monoclinic Al1 Ga2 In1 S6 in Cm, No. 8 by LDA -> CBM effective mass 0.18 mₑ
tetragonal Hf1 O7 Sr3 Ti1 in I4mm, No. 107 by LDA+U -> hole conductivity effective mass (directional harmonic mean) 1.367 mₑ